DFT results

compound	system	method	remark	Bader charge on C in the core-hole state, including the charge of the hole [e]	screening electrons gained by the adsorbate with the core hole (Bader count, which overstates charge transfer)
dried amorphous SiO2, with strained, exposed Si and 1.4 free OH per nm²	C atom (bonded to H and 2 O) of intact adsorbed HCOOH, coverage 0.69 per nm²	r2SCAN on r2SCAN+rVV10 geometries	one small patch, and a learned potential made the glass; the surface is metastable, as it has a lower form; at best metastable, as a reacted form is lower; less sure, as electrons probably drifted into a level that the hole pulls down	0.47	0.57